Task: estimate the rev-vdW-DF2 result for the (010) surface of Ba6PtS5 (C2/m) (6.7 Å film) (remark: doubtful: it includes the strain energy of another functional's geometry).
Answer: surface energy γ 0.91 J/m^2

Task: estimate the SCAN+rVV10 result for a Re_Nb center in scheelite lanthanum orthoniobate (1 of 8 replaced).
Answer: net spin magnetic moment per cell 2.001 μ_B and maximum atom-resolved spin moment 1.430 μ_B

Task: estimate the DFT-LDA result for a Si_Sb center in palladium indium antimonide (Pd2InSb) (P-6m2, #187) (1 of 8 replaced).
Answer: D(E) averaged from about 0.4 eV below to about 0.4 eV above EF 0.483 states/eV per atom

Q: What does DFT (PBEsol) give for an Ag_Mo center in intermetallic MoAl5 (R-3c, #167) (25% Ag substitution)?
A: The D(E) averaged from about 0.4 eV below to about 0.4 eV above EF is 0.386 states/eV per atom.

Q: What does r2SCAN meta-GGA give for an Os_Fe center in cerium iron boride (CeFe4B4) (P4_2/n, #86) (12.5% Os substitution)?
A: The a is 7.047 Å, the lattice constant c is 3.813 Å, the doped-site bond distance d_avg, averaged over the 4 nearest neighbours is 2.106 Å and the volumetric strain based on volume per atom is 3.313 %.

Task: estimate the HSE06 hybrid DFT result for the intermetallic MgGa12(0 0 1) surface (Im-3, #204) (d_slab = 11.6 Å) (remark: doubtful: it includes the strain energy of another functional's geometry).
Answer: surface energy γ 0.52 J/m^2

Task: estimate the r2SCAN meta-GGA result for the (11-20) surface of LaAg2Sn (P63/mmc) (11.9 Å film).
Answer: surface energy γ 0.94 J/m^2

Q: What does r2SCAN+SOC give for the intermetallic Nb8Ir(1 0 0) surface (I4/mmm, #139) (d_slab = 14.5 Å)?
A: The D(E) averaged from about 0.2 eV below to about 0.2 eV above EF is 0.988 states/eV per atom.

Q: What does r2SCAN meta-GGA give for an Y_Ca center in intermetallic CaZnIn5 (P4/mmm, #123) (1 of 4 replaced)?
A: The D(E) averaged from about 0.4 eV below to about 0.4 eV above EF is 0.371 states/eV per atom.

Q: What does optB86b-vdW give for intermetallic Zr3Pd3Zn2Al (Amm2, #38)?
A: The D(E) averaged from about 0.4 eV below to about 0.4 eV above EF is 0.686 states/eV per atom.

Task: estimate the DFT-LDA result for the (11-20) surface of HgSnSe (P3m1) (4.1 Å film).
Answer: calculated electronic band gap 1.06 eV

Task: estimate the DFT-LDA result for zirconium tungsten molybdenum sulfide (ZrW2MoS8) (Cm, #8).
Answer: D(E) averaged from about 0.4 eV below to about 0.4 eV above EF 0.302 states/eV per atom

Q: What does CAM-B3LYP give for barium tin oxide (Ba4Sn3O10) (I4/mmm, #139)?
A: The calculated largest energy gap near the Fermi level is 6.223 eV and the calculated highest occupied to lowest unoccupied eigenvalue gap is 6.223 eV.

Q: What does HISS give for a 2D sheet of CuC4N2H4Cl2 (C2/m, #12) (2L)?
A: The hole effective mass (harmonic mean over directions) is 1.057 m_0 and the maximum atom-resolved spin moment is 0.723 μ_B.

Task: estimate the DFT-LDA result for a Sc_i^{×} center in intermetallic ScNbPt2Sn2 (Pmn2_1, #31) (24-atom host supercell) (remark: doubtful: the moment doesn't fit the electron count, so bands are partly filled on this k-mesh).
Answer: net spin magnetic moment per cell 1.57 μ_B and maximum atom-resolved spin moment 0.705 μ_B

Q: What does r2SCAN meta-GGA give for the (1 0 0) facet of zirconium tungsten germanide (ZrWGe) (Pnma, #62) (d_slab = 14.0 Å)?
A: The mean NN distance is 2.622 Å, the geometric slab thickness excluding atomic radii is 12.94 Å and the minimum interatomic distance is 2.464 Å.